compound	symmetry	functional	net magnetic moment μ [Bohr magnetons per atom]
Co2Ga2SnGe	#160	PBEsol	0.00
La3N4H3	#225	r²SCAN	0.00
Sc4Ag3Zn3	#123	r²SCAN	0.00
Cs2CaSiO4	Pca21	r²SCAN	0.00
Ni2SnO4	#227	r2SCAN+U	0.00
Ga5Sb3O12	#230	r²SCAN	0.00
V2W3Sn	I4/mmm	r²SCAN	0.00
KBiS2	#12	r²SCAN	0.00
CsNb16Si4Te16	#87	r2SCAN+rVV10	0.00
Mg2ZnN2	#73	r²SCAN	0.00
CsKAgSeBr	#36	r2SCAN+rVV10	0.00
Li5Hf13N16	#10	r²SCAN	0.00